Mn2RuAuSb2 (space group P-4m2) / PBEsol+SOC / magnetic moment: 1.18 μ_B/atom
copper / r2SCAN / elastic constant C44: 93.80 GPa / Poisson's ratio (Hill): 0.340 / polycrystalline longitudinal elastic wave velocity vl: 5.106 km/s / aggregate shear-wave velocity VS: 2.512 km/s / Debye temperature from elastic wave velocities: 372.3 K; vs measured: C44 = 75 GPa (cubic, single crystal, 298 K), Poisson's ratio = 0.35 (fcc, 293 K), longitudinal speed of sound = 4700 m/s (typical value), transverse speed of sound = 2325 m/s (293 K), Debye temperature = 343 K (fcc)
EuCd (space group Pnma) / HSE12s (remark: doubtful: it relaxed to a cell whose proportions differ from the given one's by over 8%) / magnetic moment: 3.76 μ_B/atom
MoNi3 (space group Pmmm) / r2SCAN / calculated density: 9.679 g/cc / average nearest-neighbour interatomic distance: 2.464 angstrom / unit-cell edge length a: 2.578 angstrom / cell parameter along the b axis: 3.610 angstrom / c: 5.014 angstrom / min. NN distance for Mo: 2.507 angstrom
TiCrIrZn (space group F-43m), -1% uniaxial strain along [001] / PET-OMat-S (machine-learned potential) / energy difference ΔE with respect to the unstrained lattice: 0.650 meV atom⁻¹ / axial stress under uniaxial loading (tensile positive): -1.452 GPa
NiSi2 (space group Fm-3m), +1.5% biaxial strain in the (001) plane / r2SCAN / lowest zone-center optical phonon frequency (negative if imaginary): 310.0 cm^-1
Ti2V2C3N (space group R-3m) / PBEsol (remark: without LO-TO splitting) / maximum zone-center phonon frequency (no LO-TO splitting): 725 cm^-1
Fr2CuCl5 (space group P4/mmm) / mBEEF / mean atomic volume: 36.1 Å³ per atom
Cu6Fe2GeS8 (space group P-4m2) / MACE-MPA-0 (machine-learned potential) (remark: not the ground state) / lowest zone-center optical phonon frequency (negative if imaginary): 62.42 cm^-1
ZrNb2N (space group P4/nmm) / vdW-DF2 / formation energy: -0.82 eV/atom
Y2Ru3Cu (space group R-3m), +1.2% biaxial strain in the (0001) plane / PBEsol / calculated band gap: 0.00 eV
NaIn4I5 (space group R-3m) / r2SCAN / calculated band gap: 1.56 eV
GaSCl (space group Amm2), +1.5% biaxial strain in the (001) plane / HSE06+D3 / maximum distance from Cl to its first-shell neighbors: 2.124 angstrom / out-of-plane strain normal to (001): -0.264 %
body-centered cubic silver, +2.4% uniaxial strain along [001] / r2SCAN / calculated density: 10.32 g/cc / average nearest-neighbour interatomic distance: 2.826 angstrom / minimum first-shell distance around Ag: 2.826 angstrom / maximum distance from Ag to its first-shell neighbors: 2.826 angstrom / mean transverse strain ε_trans: -1.417 %; vs measured: unstrained Ag (Fm-3m): density = 10.5 g/cm³ (pure)
ZrTa4Mo (space group Amm2), +3% biaxial strain in the (010) plane / EAM (force field) / energy difference ΔE with respect to the unstrained lattice: 22.09 meV atom⁻¹ / average in-plane stress (σxx + σyy)/2 (tensile > 0): 6.452 GPa
LiAgPb2S3 (space group Cm), on the lattice of NaLiPb2S3 / WC / hole effective mass (harmonic mean over directions): 0.976 m_0
Mg2SnSiAs4 (space group I-4), +1% biaxial strain in the (100) plane / HSE06 / threshold energy for strong absorption (10 per micrometer): 2.594 eV / 589 nm reflectivity: 30.31 % / index of refraction n for 589 nm light: 3.442 / imaginary part of the refractive index at 589 nm: 0.162 / index of refraction n for 193 nm light: 1.784 / imaginary part of the refractive index at 193 nm: 2.369
VSn (space group I4/mmm) / WC / calculated band gap: 0.00 eV
silicon diselenide (space group Ibam), at 4 GPa / r2SCAN+D3(BJ) / median optical transition energy E_med: 6.292 eV
Sr2Pd4As3 (space group I-4m2), +0.5% biaxial strain in the (001) plane / PBEsol / DOS within ~0.2 eV of EF: 0.439 states/eV per atom / energy difference ΔE with respect to the unstrained lattice: 0.278 meV atom⁻¹ / average in-plane stress (σxx + σyy)/2 (tensile > 0): 0.666 GPa
ordered In0.6Al0.3Ga0.1P (space group Pm), -4.5% biaxial strain in the (100) plane, other dimensions held / r2SCAN / hole effective mass (harmonic mean over directions): 0.288 m_0 / energy difference ΔE with respect to the unstrained lattice: 61.48 meV atom⁻¹ / average in-plane stress (σxx + σyy)/2 (tensile > 0): -10.13 GPa
InSbSSe2 (space group P3m1) / optB88-vdW / electron effective mass m*: 0.17 m_0
SnMo3S2Se6 (space group P3m1) / HSE06+D3(BJ) / DOS within ~0.4 eV of EF: 0.136 states/eV per atom
Pd3Al (space group Pm-3m) / r2SCAN / calculated band gap: 0.00 eV